First-principles data

| crystal | symmetry | theory | result |
|---|---|---|---|
| GaCdPS | Pmn2_1, No. 31 | a calculation of effective masses (r2SCAN on HSE06's structure, without spin-orbit coupling) | average hole effective mass 0.42 mₑ; electron density-of-states effective mass 0.14 mₑ; smallest principal value of the conduction-band effective mass tensor 0.14 mₑ; heaviest principal electron mass 0.15 mₑ; energy of the next band above the CBM at the same k-point, relative to the CBM 0.83 eV; hole DOS mass 0.80 mₑ |
| CuLaSe2 | P2_1/c, No. 14 | r2SCAN+rVV10 | E_f -1.55 eV per atom |